Simulation summary

DFT-PBE run on Ta6NbSbN8O8 in P1 finished: excess enthalpy over a mechanical mixture of Cm Ta3NbN4O4 and Cm Ta3SbN4O4 = 0.888 meV per atom